Calculated properties

r²SCAN gives TiTaV2O6 [R3] a density of states within about 0.4 eV of the Fermi level of 0.329 states/eV per atom, a spin polarisation near the Fermi level of -23.13 % and a largest spin moment on one atom of 2.156 μB.
TASK gives C2 Ge1 Si9 [Pmm2] a density of states within about 0.4 eV of the Fermi level of 0.022 states/eV per atom.
HSE06 gives a neutral N vacancy (site 2 of 3) in AlB3N3As [Pm] (32-atom cell) a density of states within about 0.4 eV of the Fermi level of 0.083 states/eV per atom.
MS-PBEl gives a (1 1 0) slab of Ba1 Pd1 Sn1 [P2₁3] (10.0 Å slab) a work function of 2.50 eV.